* RhNiAgIn3 (Amm2), (001) in-plane biaxial strain of -2%: r²SCAN (remark: doubtful) energy relative to the unstrained cell 8.985 meV/atom
* Ca4GeTe2S3 (C2), -1.6% uniaxial strain along [100]: SevenNet-l3i5 (machine-learned potential) energy relative to the unstrained cell 1.402 meV/atom, uniaxial stress, positive in tension -1.044 GPa
* Mg2ScNi9 (R-3m), (0001) in-plane biaxial strain of -1%: PET-OMat-S (machine-learned potential) energy relative to the unstrained cell 2.356 meV/atom, mean in-plane stress, positive in tension -2.991 GPa
* ordered In0.8Al0.1Ga0.1P0.6Sb0.4 (C2), strained +1.5% in shear between [100] and [010]: r²SCAN energy relative to the unstrained cell 0.751 meV/atom, shear stress 0.571 GPa
* Y3PdIn5 (P-62m), -1.5% uniaxial strain along [1-100]: PET-MAD-S 1.6 (machine-learned potential) energy relative to the unstrained cell 1.634 meV/atom, uniaxial stress, positive in tension -1.407 GPa
* Pb3Sn3Se4Te2 (C2/m), +2.25% shear strain between [010] and [001]: r²SCAN energy relative to the unstrained cell 0.836 meV/atom, shear stress 0.394 GPa
* In3Ga3PAs5 (R3), uniaxial strain ∥ [0001]: +0.5%: MACE-MPA-0 (machine-learned potential) energy relative to the unstrained cell 0.214 meV/atom, uniaxial stress, positive in tension 0.523 GPa
* Ag2SnSbSe4 (P2/m), -2.4% biaxial strain in the (001) plane: PET-MAD-S 1.6 (machine-learned potential) energy relative to the unstrained cell 6.473 meV/atom, mean in-plane stress, positive in tension -1.892 GPa
* MnAu6Ag2 (C2/m), (100) in-plane biaxial strain of -2.4%: PET-OMat-S (machine-learned potential) energy relative to the unstrained cell 7.962 meV/atom, mean in-plane stress, positive in tension -2.920 GPa
* BaCu2InSe3S (Cm), uniaxial strain ∥ [010]: -1.5%: PET-MAD-S 1.6 (machine-learned potential) energy relative to the unstrained cell 0.986 meV/atom, uniaxial stress, positive in tension -0.847 GPa
* SmScSi (I4/mmm), under biaxial strain of +2.4% in the (100) plane, other dimensions fixed: SevenNet-l3i5 (machine-learned potential) energy relative to the unstrained cell 13.15 meV/atom, mean in-plane stress, positive in tension 3.457 GPa
* LiNbO3-type MgTiO3 (R3c), under biaxial strain of +2% in the (0001) plane, other dimensions fixed: rigid-ion Morse (force field) energy relative to the unstrained cell 11.45 meV/atom, mean in-plane stress, positive in tension 8.513 GPa
* InAlPAs (P3m1), +1.5% uniaxial strain along [1-100]: PET-OMAD-S+D3(BJ) (machine-learned potential) energy relative to the unstrained cell 1.355 meV/atom, uniaxial stress, positive in tension 1.244 GPa
* ordered CsSrP0.5As0.5 (P4mm), (001) in-plane biaxial strain of -0.75%: PET-OMAD-S (machine-learned potential) energy relative to the unstrained cell 0.454 meV/atom, mean in-plane stress, positive in tension -0.253 GPa
* Co3Pt2PdNi2 (Pmmm), +2.4% uniaxial strain along [001], other dimensions held: EAM (force field) energy relative to the unstrained cell 5.212 meV/atom, uniaxial stress, positive in tension 5.560 GPa
* Cu3AgTiTe4 (I222), (001) in-plane biaxial strain of -1.6%: r²SCAN energy relative to the unstrained cell 3.140 meV/atom, mean in-plane stress, positive in tension -1.196 GPa
* NaCl-type NpS, (001) in-plane biaxial strain of +2.4%: SevenNet-0 (machine-learned potential) energy relative to the unstrained cell 14.68 meV/atom, mean in-plane stress, positive in tension 4.422 GPa
* Y3GaSe4S2 (P1), +3.6% biaxial strain in the (001) plane, other dimensions held: r²SCAN energy relative to the unstrained cell 25.70 meV/atom, mean in-plane stress, positive in tension 4.293 GPa
* Sc2GaSb (Cmcm), -2.4% uniaxial strain along [001]: CHGNet 0.3.0 (machine-learned potential) energy relative to the unstrained cell 0.949 meV/atom, uniaxial stress, positive in tension -0.514 GPa
* ordered Hg0.8Zn0.2Se0.4Te0.6 (R3m), strained +1.5% in shear between [0001] and [1-100]: r²SCAN energy relative to the unstrained cell 0.291 meV/atom, shear stress 0.197 GPa
* ordered Si0.5Ge0.5 (P-6m2), (10-10) in-plane biaxial strain of +1.5%: Tersoff (force field) energy relative to the unstrained cell 5.433 meV/atom, mean in-plane stress, positive in tension 2.671 GPa
* ScTaCoSi2 (C2/m), under biaxial strain of +2% in the (010) plane, other dimensions fixed: MACE-MPA-0 (machine-learned potential) energy relative to the unstrained cell 14.54 meV/atom, mean in-plane stress, positive in tension 7.439 GPa
* MnS2 (P63mc), -2.4% biaxial strain in the (0001) plane: rev-vdW-DF2 (remark: doubtful) energy relative to the unstrained cell 4.074 meV/atom
* LiNO3 (R-3c), ε = +1.5% along [1-100], all other strain components zero: GGA-PBEsol energy relative to the unstrained cell 0.290 meV/atom, uniaxial stress, positive in tension 1.456 GPa